DFT results

compound	case	functional	remark	result
wurtzite GaN with B on 8.33% of the cation sites	stress-free, one quasi-random Ga44B4N48 cell, lowest unconstrained path found for polarization reversal in 48 formula units	PBEsol	not checked against measurements	energy barrier for polarization reversal 109.7 meV per formula unit
Pca2₁ Hf$_{0.5}$Zr$_{0.5}$O$_2$ with 6.25% Y on cation sites, compensated by vacancies on 1.56% of O sites	(111)-oriented film at -3% biaxial strain, single Hf$_{15}$Zr$_{15}$Y$_2$O$_{63}$ special quasirandom structure, lowest unconstrained polarization-switching path found for 32 formula units	HSE06 on r2SCAN+rVV10 geometries	not checked against measurements; the path passes a structure below both polar states; the saddle is unconfirmed	energy barrier for polarization reversal 18.9 meV per formula unit
wurtzite-phase Zn$_{0.67}$Mg$_{0.33}$O with an uncompensated oxygen vacancy concentration of 2.08% of O sites	fully relaxed, one Zn$_{32}$Mg$_{16}$O$_{47}$ SQS, lowest unconstrained polarization switching pathway found for 48 f.u.	LDA	not checked against measurements; its saddle is one of uniform reversal	energy barrier for polarization reversal 56.0 meV per formula unit
wurtzite-structure GaN containing 25 at.% zinc and 25 at.% titanium relative to total cations	zero pressure, single Ga$_{24}$Zn$_{12}$Ti$_{12}$N$_{48}$ SQS realization, uniform (no nucleation or domain walls) switching through the layered hexagonal structure	LDA	not checked against measurements	energy barrier for polarization reversal 213.5 meV per formula unit; ΔE between final and initial polarization states, E$_{final}$ − E$_{initial}$, with dopants kept on their original sites 8.7 meV per formula unit; c-axis spontaneous polarization, half the polarization change on switching 130.0 μC/cm²